Task: estimate the r2SCAN+D3(BJ) result for 3R-TaS₂ (-0.5% (0001) biaxial strain).
Answer: out-of-plane strain ε_⊥ for the (0001) orientation 0.117 %

Task: estimate the HSE result for rhombohedral CuGaSi₂O₆ [R3] (-2% (0001) biaxial strain).
Answer: out-of-plane strain ε_⊥ for the (0001) orientation 1.369 %